1. gas-phase CH3CF3 fragmentation yielding CF3 and CH3, parent molecule: 1,1,1-trifluoroethane: r²SCAN-D4//ωB97X-D3(BJ) (remark: not checked against measurements) bond dissociation energy at 0 K 4.01 eV
2. gas-phase CoF(CO)3 fragmentation yielding CoF(CO)2 and CO: ωB97M-V//ωB97X-D3(BJ) (remark: not checked against measurements; a ground state's spin is unsure) bond dissociation energy at 0 K 0.79 eV
3. gas-phase dissociation Ir(Me-amd) → Ir + Me-amd, Me-amd: N,N'-dimethylacetamidinato: r²SCAN-D4//ωB97X-D3(BJ) (remark: not checked against measurements; includes a large, rough spin-orbit shift) bond dissociation energy at 0 K 3.02 eV
4. the gas-phase dissociation VH3 → VH2 + H: CCSD(T)//ωB97X-D3(BJ) (remark: not checked against measurements) bond dissociation energy at 0 K 2.30 eV
5. gas-phase GeH(NH2)2 fragmentation yielding GeH(NH2) and NH2: ωB97M-V//ωB97X-D3(BJ) (remark: not checked against measurements) bond dissociation energy at 0 K 1.79 eV
6. gas-phase Ta(OH)3 fragmentation yielding Ta(OH)2 and OH: ωB97M-V//ωB97X-D3(BJ) (remark: not checked against measurements; a ground state's spin is unsure) bond dissociation energy at 0 K 5.22 eV
7. the gas-phase dissociation PhOMe → C7H7O (SMILES [CH2]Oc1ccccc1) + H, parent molecule: anisole: r²SCAN-D4//ωB97X-D3(BJ) (remark: not checked against measurements) bond dissociation energy at 0 K 3.93 eV
8. gas-phase dissociation MoCl4(OiPr) → MoCl3(OiPr) + Cl: B2GP-PLYP-D3(BJ)//ωB97X-D3(BJ) (remark: not checked against measurements) bond dissociation energy at 0 K 2.59 eV
9. gas-phase dissociation SiCl2(NMe3) → SiCl2 + NMe3: r²SCAN-D4//ωB97X-D3(BJ) (remark: not checked against measurements) bond dissociation energy at 0 K 1.18 eV
10. gas-phase dissociation MoCp(CO)2(NO) → MoCp(CO)(NO) + CO: r²SCAN-D4//ωB97X-D3(BJ) (remark: not checked against measurements) bond dissociation energy at 0 K 2.43 eV
11. gas-phase dissociation SnCpMe3 → SnMe3 + Cp: ωB97M-V//ωB97X-D3(BJ) (remark: not checked against measurements) bond dissociation energy at 0 K 2.44 eV
12. reaction SiFCl2Br(g) → SiFCl2(g) + Br(g): ωB97M-V//ωB97X-D3(BJ) (remark: not checked against measurements) bond dissociation energy at 0 K 4.03 eV
13. the gas-phase dissociation tBuCl → CH3CCl(CH2)CH3 + H, parent molecule: tert-butyl chloride: ωB97M-V//ωB97X-D3(BJ) (remark: not checked against measurements) bond dissociation energy at 0 K 4.31 eV
14. gas-phase dissociation Ti(OMe)3 → Ti(OMe)2 + OCH3: r²SCAN-D4//ωB97X-D3(BJ) (remark: not checked against measurements) bond dissociation energy at 0 K 4.56 eV
15. gas-phase dissociation MoCp(allyl)(CO)2 → Mo(allyl)(CO)2 + Cp: PBE0-D3(BJ)//ωB97X-D3(BJ) (remark: not checked against measurements; a ground state's spin is unsure) bond dissociation energy at 0 K 4.75 eV
16. gas-phase dissociation Hf(OMe) → Hf + OCH3: ωB97M-V//ωB97X-D3(BJ) (remark: not checked against measurements; an atom's spin-orbit lowering may be too small) bond dissociation energy at 0 K 5.15 eV
17. reaction ReO3(OH)(g) → ReO2(OH)(g) + O(g): r²SCAN-D4//ωB97X-D3(BJ) (remark: not checked against measurements) bond dissociation energy at 0 K 6.36 eV
18. gas-phase Si(SiH3)2 fragmentation yielding Si(SiH3) and SiH3: B2GP-PLYP-D3(BJ)//ωB97X-D3(BJ) (remark: not checked against measurements) bond dissociation energy at 0 K 2.64 eV
19. the gas-phase dissociation Pt(CO)2(NCMe) → Pt(CO)2 + MeCN, NCMe: acetonitrile: r²SCAN-D4//ωB97X-D3(BJ) (remark: not checked against measurements) bond dissociation energy at 0 K 0.54 eV
20. gas-phase dissociation CoMe(CO)4 → Co(CO)4 + CH3: ωB97M-V//ωB97X-D3(BJ) (remark: not checked against measurements; the double hybrid and the other functionals disagree) bond dissociation energy at 0 K 1.60 eV
21. gas-phase dissociation TiCl(OEt) → TiCl + OEt: PBE0-D3(BJ)//ωB97X-D3(BJ) (remark: not checked against measurements; a structure keeps a stray imaginary mode) bond dissociation energy at 0 K 4.61 eV
22. gas-phase dissociation Mo(NtBu)Br2 → MoBr2 + NtBu: ωB97M-V//ωB97X-D3(BJ) (remark: not checked against measurements) bond dissociation energy at 0 K 4.79 eV
23. gas-phase dissociation SiI(OMe)3 → Si(OMe)3 + I: B2GP-PLYP-D3(BJ)//ωB97X-D3(BJ) (remark: not checked against measurements) bond dissociation energy at 0 K 3.60 eV
24. gas-phase dissociation MgH(vinyl) → Mg(vinyl) + H: PBE0-D3(BJ)//ωB97X-D3(BJ) (remark: not checked against measurements) bond dissociation energy at 0 K 2.77 eV
25. gas-phase dissociation cyclopentanone → C5H7O (SMILES O=C1[CH]CCC1) + H: ωB97M-V//ωB97X-D3(BJ) (remark: not checked against measurements) bond dissociation energy at 0 K 3.86 eV
26. reaction NH2(g) → NH(g) + H(g): CCSD(T)//ωB97X-D3(BJ) (remark: not checked against measurements) bond dissociation energy at 0 K 3.94 eV
27. gas-phase dissociation Rh(acac)(C2H4)2 → Rh(acac)(C2H4) + C2H4, acac: acetylacetonato: B2GP-PLYP-D3(BJ)//ωB97X-D3(BJ) (remark: not checked against measurements) bond dissociation energy at 0 K 1.97 eV
28. reaction BCl3(NH3)(g) → BCl2(NH3)(g) + Cl(g): B2GP-PLYP-D3(BJ)//ωB97X-D3(BJ) (remark: not checked against measurements) bond dissociation energy at 0 K 4.92 eV
29. reaction HC3N(g) → NCCC(g) + H(g), parent molecule: cyanoacetylene: B2GP-PLYP-D3(BJ)//ωB97X-D3(BJ) (remark: not checked against measurements; spin-contaminated) bond dissociation energy at 0 K 5.92 eV
30. reaction TeF3(g) → TeF2(g) + F(g): ωB97M-V//ωB97X-D3(BJ) (remark: not checked against measurements) bond dissociation energy at 0 K 3.22 eV
31. gas-phase dissociation Hf(NMe2)2(OEt) → Hf(NMe2)(OEt) + NMe2: r²SCAN-D4//ωB97X-D3(BJ) (remark: not checked against measurements) bond dissociation energy at 0 K 3.96 eV
32. the gas-phase dissociation WF2Cl3 → WF2Cl2 + Cl: r²SCAN-D4//ωB97X-D3(BJ) (remark: not checked against measurements) bond dissociation energy at 0 K 3.61 eV